Within hybrid DFT (HSE06), triclinic Ga3OCl5 in P-1 is found to have a computed energy band gap of 4.81 eV.

Within DFT (r2SCAN), the (311) surface plane of C1b AgMgAs (remark: perhaps lowered by a distortion) is found to have a γ_surf of 0.49 J m-2.